Calculated properties

[ωB97X-D3(BJ)] gaseous P(NEtMe)2(OH)⁺, doublet, cation of: bis(ethylmethylamino)(hydroxy)phosphine: highest Hirshfeld spin population on one ethylmethylamido ligand = 0.34, spin population (Hirshfeld) of the hydroxido ligand = 0.09